Calculated properties

Within DFT-LDA, rhombohedral ReS4Se4W3 (R3m, #160) (remark: doubtful: it includes the strain energy of another functional's geometry) is found to have an energy of mixing from WSSe and ReSSe in the R3m structure of 3.865 meV/atom.